With r2SCAN+rVV10, we obtain for B2F7Rb (space group #8) a volume of 15.2 Å³/atom.
Calculations on A15 Nb3Sn (space group Pm-3n) with r2SCAN meta-GGA yield a states at Fermi level of 1.45 per eV per atom.
Calculations on H3TaTi (space group #129) with r2SCAN meta-GGA yield a volume of 8.4 Å³/atom.
Calculations on PSiTc (space group #8) with r2SCAN meta-GGA yield a net moment of 0.00 μB/atom.
Calculations on O7Sb2W (space group #7) with r2SCAN meta-GGA yield a volume of 12.7 Å³/atom.
Calculations on LiRh3 (space group #44) with DFT (PBEsol) yield a rise of the phonon-limited resistivity with temperature at 300 K of 0.37 % per K.
Calculations on AlB2-type B2Lu (space group #191) with r2SCAN, for the best-conducting or the mean polarisation yield a photon energy at which transitions between bands give an ε2 of 1 for the best-conducting or the mean polarisation of 1.27 eV and an energy of the lowest plasmon for the best-conducting or the mean polarisation of 19.54 eV.
Calculations on Br2Hg (space group #164) with r2SCAN+D4, averaged at 300 K yield a mean hole mass of 1.25 mₑ.
Calculations on F3LiSn (space group #99) with r2SCAN meta-GGA yield an energy of formation of -2.67 eV/atom.
With r2SCAN meta-GGA, we obtain for LaRuSi3 (space group #107) a net moment of 0.00 μB/atom.
Calculations on arsenopyrite-type RuSbTe with r2SCAN meta-GGA yield a density of 8.70 g/cm³, an energy above competing phases of -19 meV/atom and a cohesive energy of 4.06 eV/atom. In experiments on RuSbTe (P21/c), the density is 8.87 g/cm³ (arsenopyrite type, 298 K, X-ray density).
Calculations on In3Bi2 (space group P-3m1) with linear response in PBEsol yield an electron-phonon coupling λ of 0.88.